Crystal  Symmetry  Theory  Result
MoIr3Al2  P4/mmm  r2SCAN  mean Bader charge (Mo) 0.96 e; mean Bader charge (Ir) -1.84 e; mean Bader charge (Al) 2.29 e
C11H10N4O3S2  P-1  r²SCAN+rVV10  mean Bader charge (C) 0.34 e; mean Bader charge (H) 0.07 e; mean Bader charge (O) -1.31 e; mean Bader charge (N) -1.03 e; mean Bader charge (S) 1.79 e
Sr3I5Br  P2/m  r²SCAN+rVV10  mean Bader charge (Sr) 1.57 e; mean Bader charge (I) -0.78 e; mean Bader charge (Br) -0.81 e
YPt4Sn12  Im-3  r2SCAN  mean Bader charge (Y) 1.64 e; mean Bader charge (Pt) -1.27 e; mean Bader charge (Sn) 0.29 e
FeNiP4  P2/m  r2SCAN  mean Bader charge (Fe) 0.38 e; mean Bader charge (Ni) 0.20 e; mean Bader charge (P) -0.14 e
C12H10CuN4O11  P-1  r²SCAN+rVV10  mean Bader charge (Cu) 1.20 e; mean Bader charge (C) 0.47 e; mean Bader charge (O) -0.86 e; mean Bader charge (N) -0.21 e; mean Bader charge (H) 0.35 e
SrPt2Sn2  P4/nmm  r2SCAN  mean Bader charge (Sr) 1.45 e; mean Bader charge (Pt) -1.26 e; mean Bader charge (Sn) 0.54 e
InGa2Te4  P-42m  r²SCAN+rVV10  mean Bader charge (In) 0.78 e; mean Bader charge (Ga) 0.58 e; mean Bader charge (Te) -0.48 e
Zr4AlC2Bi  P-6m2  r2SCAN  mean Bader charge (Zr) 1.57 e; mean Bader charge (Al) -0.96 e; mean Bader charge (C) -2.22 e; mean Bader charge (Bi) -0.90 e
CuRh2O4  I41/amd  r2SCAN  mean Bader charge (Cu) 1.08 e; mean Bader charge (Rh) 1.40 e; mean Bader charge (O) -0.97 e
Ba2CuAgP2  P-6m2  r²SCAN+rVV10  mean Bader charge (Ba) 1.32 e; mean Bader charge (Cu) 0.00 e; mean Bader charge (Ag) -0.17 e; mean Bader charge (P) -1.23 e
CsMnScSe3  Cmcm  r²SCAN+rVV10  mean Bader charge (Cs) 0.80 e; mean Bader charge (Mn) 1.02 e; mean Bader charge (Sc) 1.80 e; mean Bader charge (Se) -1.21 e